First-principles data

reactant complex of the gas-phase protolysis Co(tmeda)Cl2 + N2H4 → Co(NH2NH)(tmeda)Cl + HCl, quartet; tmeda: tetramethylethylenediamine by r2SCAN-D4//ωB97X-D3(BJ) (remark: not checked against measurements) => enthalpy at 298 K relative to the separated reactants -66.8 kJ/mol
Sr5Ti4O13 member of the Ruddlesden-Popper homologous series, (001) film at 0% biaxial strain, space group Ccc2, the ideal Ruddlesden-Popper cell's axes a ≤ b by GGA-PBEsol (remark: not checked against measurements; functionals disagree on whether it's polar; the cell is polar, so this may be a frozen ferroelectric's response) => ionic polarization from formal charges 2.6 μC/cm²
aqueous [Cd(OH)2(H2O)3], distorted square pyramidal, singlet by B3LYP-D4/C-PCM with no outer waters => O-H bond length of the most positive H 0.971 Å, zero-point energy 245.7 kJ/mol, coordination number of Cd 5
gas-phase dissociative ionization e⁻ + WOCl4(OMe2) → WCl4(OMe2) + O⁺ + 2 e⁻ by ωB97M-V//ωB97X-D3(BJ) (remark: not checked against measurements) => thermochemical threshold energy at 0 K 19.47 eV
bare Co(0001) slab, surface Co atom (bonded to 9 Co, and to C and S of the adsorbate; 0.3 Å above the adsorbate-free surface's top heavy atom) beside reacted thiophene (rearranged), adsorbed at a surface density of 1.19 × 10¹⁴ per cm² by r2SCAN on r2SCAN+rVV10 geometries (remark: other products may be lower) => Bader charge of Co (ground state) 0.19 e, Bader charge of Co (with the core hole, counting its charge) 0.08 e, local spin moment of Co (ground state) 1.35 μB, local spin moment of Co (with the core hole) 0.29 μB
gas-phase dissociation SnH2(NHMe2)⁺ → SnH2⁺ (as loosely held pieces) + HNMe2 by ωB97M-V//ωB97X-D3(BJ) (remark: not checked against measurements) => dissociation energy at 0 K 1.66 eV
In-Ga-Zn oxide (amorphous, 1:4:1 metal atomic ratio), O atom (bonded to 2 In and 1 Ga at 1.85 to 2.17 Å), quenched, defect-free, sample ID 1 by LAK on r2SCAN geometries (remark: such values missed their lab check; a learned potential made the glass) => quadrupole coupling C_Q of ¹⁷O 5.56 MHz
CaHfO3 crystallized in a perovskite lattice, epitaxial (111) film, -2% in-plane biaxial strain, P21/c symmetry, axes apc ≤ bpc ≤ cpc by GGA-PBEsol (remark: not checked against measurements) => lattice constant a 3.920 Å, lattice constant b 3.966 Å, lattice constant c 3.966 Å, volume per formula unit 61.59 Å³, mean bond angle at the anions that join octahedra 145.1 degrees, largest deviation of a cell angle from 90° 2.1 degrees
O adatom on free-standing monolayer 2H-MoTe2 by HSE (remark: the defect holds the carrier little better than the perfect sheet does; the same atoms are lower as another defect; a charge is only barely stable; such values missed their lab check) => transition level above valence band (0/-1) 1.49 eV, transition level below conduction band (0/-1) 0.08 eV, transition level relative to the vacuum level (0/-1) -3.73 eV
bare monoclinic HfO2(-111), Zr atom (bonded to 4 Cl, and to 2 O of the surface) of intact adsorbed ZrCl4, coverage 0.76 per nm² by r2SCAN ΔSCF on r2SCAN+rVV10 geometries (remark: not checked against measurements; partly dissociated, with a bond stretched by over 18%; less sure for a transition metal in a compound) => core-level Zr 3d5/2 binding-energy shift (relative to Zr bonded to 4 Cl in gaseous ZrCl4) -1.82 eV, initial-state part of the Zr 3d5/2 shift (relative to Zr bonded to 4 Cl in gaseous ZrCl4) -0.53 eV, final-state (screening) part of the Zr 3d5/2 shift (relative to Zr bonded to 4 Cl in gaseous ZrCl4) -1.29 eV
H loss from cyclo[C(CHCH3)CHCHCHCH]* to the surface, giving cyclo[C(CHCH2)CHCHCHCH]* + H*, on Ru(10-11) by r2SCAN+rVV10//rev-vdW-DF2 (remark: the same calculation in rev-vdW-DF2 missed its lab check) => activation barrier from the adsorbed reactant 0.31 eV, energy of the transition state relative to the gas-phase reactant -4.17 eV
gaseous Co(NO), name: nitrosylcobalt by PBE0-D3(BJ)//ωB97X-D3(BJ) (remark: not checked against measurements; the double hybrid and the other functionals disagree; a ground state's spin is unsure; lacks the spin-orbit correction) => adiabatic ionization energy 7.22 eV
NH2* → NH* + H* over Mo(110) with a NH precoverage of 12.5 per nm², simulation cell of 1.12 nm² in the surface plane by harmonic transition-state theory on r2SCAN+rVV10//rev-vdW-DF2 (remark: the same calculation in rev-vdW-DF2 missed its lab check on clean surfaces' barriers; the barrier may be too high, as the path starts above the reactants' lowest state) => log10 of the forward rate constant in s⁻¹ (200 °C) 3.2, log10 of the forward rate constant in s⁻¹ (300 °C) 4.9, log10 of the forward rate constant in s⁻¹ (400 °C) 6.2
a-Al2O3 with an OH site density of 7.2 sites/nm², reaction Mo(CO)6 → Mo(CO)5* + CO at a full inhibitor layer of CF3COOH (bound by CF3COOH + OH* → C2O2F3* + H2O; 3.6 per nm²), less one molecule per cell,, 1.11 nm² surface unit cell, gas-phase pressure of 10 Pa by transition-state theory on rev-vdW-DF2//r2SCAN+rVV10 (remark: not checked against measurements; one patch of a glass that a learned potential made; the slab has a lower form; with estimated vibrations) => log10 of the rate constant of the reaction from the adsorbed state in s⁻¹ (250 °C) -3.1
ZrPd2 [I4/mmm], r2SCAN lattice parameters and atomic positions by r2SCAN + spin-orbit coupling + Boltzmann transport with a constant mean free path (remark: not checked against measurements; the lattice has imaginary phonons at 295 K in one or more functionals) => transverse orbital magnetoresistance Δρ/ρ (averaged over three axes, with field times mean free path at 100 T nm) 1.0 %, transverse orbital magnetoresistance Δρ/ρ (averaged over three axes, with field times mean free path at 1000 T nm) 34 %, longitudinal orbital magnetoresistance Δρ/ρ (averaged over three axes, with field times mean free path at 100 T nm) 0.38 %, longitudinal orbital magnetoresistance Δρ/ρ (averaged over three axes, with field times mean free path at 1000 T nm) 16 %
Σ13 (431)[-111] symmetric tilt grain boundary in bcc W by r2SCAN + Landauer transport (remark: this method missed its lab check; may not be converged) => specific resistance 1.48 fΩ m², mean electron reflection probability 55.0 %, Landauer conductance per area 0.3709 ×10¹⁵ S/m²
[TiO(C7H3NO4)(H2O)3] dissolved in water, pentagonal bipyramidal, singlet, ligand bound by 2 carboxyl O and 1 ring N; ligand, in any protonation state: dipicolinate by B3LYP-D4/C-PCM with no outer waters => O-H bond length of the most positive H 0.971 Å, zero-point energy 456.6 kJ/mol, coordination number of Ti 7
Si(100)-(2×1), with one H on each dimer atom versus methylated amorphous SiO2 (a model of SiOCH), with 2.8 Si-CH3 and 1.4 OH per nm², initial uptake of Si2Cl6 with no inhibitor, precursor gas at 10 Pa by transition-state theory on optB88-vdW//r2SCAN+rVV10 (no better than guessing on published processes) (remark: r2SCAN+rVV10 missed its lab check on sticking probabilities; first steps on ideal surfaces, not a film's selectivity; one patch of a glass that a learned potential made; the limits are for a further step that takes 1 s or no time; the slab may have a lower form; this approach missed its lab check on selectivity) => lower limit of log10 of the uptake rate on H-terminated Si over that on SiOCH (250 °C) -8.2, lower limit of log10 of the uptake rate on H-terminated Si over that on SiOCH (400 °C) -6.1, lower limit of log10 of the uptake rate on H-terminated Si over that on SiOCH (550 °C) -4.7, upper limit of log10 of the uptake rate on H-terminated Si over that on SiOCH (250 °C) -4.9, upper limit of log10 of the uptake rate on H-terminated Si over that on SiOCH (400 °C) -3.5, upper limit of log10 of the uptake rate on H-terminated Si over that on SiOCH (550 °C) -2.6
elementary step *AlH2(Me-amd) → *AlH2 + *Me-amd on Ir(111), Me-amd: N,N'-dimethylacetamidinate by harmonic transition-state theory on RPBE//rev-vdW-DF2 => log10 of the reaction probability per collision from the gas (300 °C) 0.0
dissociation of TaF3Cl2 into TaF3Cl and Cl in the gas phase by B2GP-PLYP-D3(BJ)//ωB97X-D3(BJ) (remark: not checked against measurements) => bond dissociation energy at 0 K 4.22 eV
junction of two fcc Rh(111) electrodes with 28.4 O atoms per nm² between them, stack order from bottom to top, close-packed directions parallel, twin-related electrodes by r²SCAN (remark: this method missed its lab check; an idealized interface; the parted faces rebuild; it has moments that may be an artifact) => work of separation (at the weakest cut) 1.37 J/m²
amorphous InGaZnO4 of low density (5.53 g/cm³), O atom (bonded to 1 In, 1 Ga and 2 Zn; 3.15 Å from the defect) at interstitial H (charge +1; as a hydroxyl; nearest metals In at 2.6 Å, In at 2.6 Å, Zn at 2.8 Å, Ga at 3.0 Å and Ga at 3.0 Å) by r²SCAN (remark: not checked against measurements; a learned potential made the glass; without the cell's charged background, about 0.2 eV higher per unit of positive charge; with the core hole its sign may differ) => initial-state O 1s binding-energy shift (relative to its element's mean in the defect-free film) 0.44 eV, initial-state O 1s binding-energy shift (relative to the same atom without the defect) 0.36 eV
In-Ga-Zn oxide (amorphous, 1:2:1 metal atomic ratio), O atom (bonded to 1 In and 2 Ga; 2.89 Å from the defect) at an O vacancy (charge +2; the missing O was bonded to 2 Ga and 1 Zn; nearest metals Zn at 2.2 Å, Ga at 2.3 Å, Ga at 2.3 Å, Ga at 3.0 Å and Ga at 3.2 Å) by LAK on r2SCAN geometries (remark: such values missed their lab check; a learned potential made the glass) => quadrupole coupling C_Q of ¹⁷O 5.97 MHz
bare Ge(100), with buckled dimers (p(2×2)), Cl atom (bonded to Ge of the surface) of reacted SiCl4 (split into Cl3Si (on Ge) and Cl (on Ge)), coverage 0.78 per nm² by PBEsol ΔSCF on r2SCAN+rVV10 geometries (remark: its lab check passed, but had no case like this; other products may be lower) => core-level Cl 2p3/2 binding energy (from the vacuum level of the adsorbate-free surface, calibrated to one measured line) 203.05 eV